First-principles data

With r²SCAN, for one domain at 0 K, we obtain for zirconium titanate [Pnc2] an absolute value of the piezoelectric charge constant d<sub>33</sub> along the c axis of 16.0 pC/N.